Calculated properties

formula	symmetry	functional	width of hyperbolic range [eV]	mean interband ε2 from 800 to 2500 nm
orthorhombic Sc5TiRh6	Cmmm	r2SCAN meta-GGA	0.00	34